First-principles data

trigonal GaSn$_2$Ti$_6$ (P31m), neutral point defect Ga$_\text{Sn}$, 27-atom cell | HSE12s | density of states N(E) averaged over approximately E$_F$ ± 0.4 eV: 0.682 states/eV per atom
D022 Al$_3$V (I4/mmm), point defect Rh$_\text{V}$, 1 in 9 | PET-OMAD-S (machine-learned potential) | ΔE$_{sub}$: -0.72 eV
hexagonal Ga$_5$IrSc$_3$ (P$\bar{6}$2m) | HISS | calculated band gap E$_g$: 0.00 eV
tetradymite-type Bi2Te2Se (R-3m), As substituting for Bi, 1 in 14 | DFT-LDA (remark: doubtful: it includes the strain energy of another functional's geometry) | ΔE$_{sub}$: 0.68 eV
orthorhombic CoGe$_3$Pd$_3$Zr$_2$ (Amm2) | DFT (PBEsol) | formation enthalpy: -0.66 eV/atom
cubic AgCaInY (F$\bar{4}$3m), neutral point defect Ag$_\text{Ca}$, 32-atom cell, from the pure elements | r2SCAN+D3(BJ)-ATM | formation enthalpy: 1.25 eV
tetragonal GeYZr (P4/nmm) | PET-MAD-S 1.6 (machine-learned potential) | formation enthalpy: -0.84 eV/atom
RuCu (P-6m2) | r2SCAN meta-GGA | formation enthalpy: 0.33 eV/atom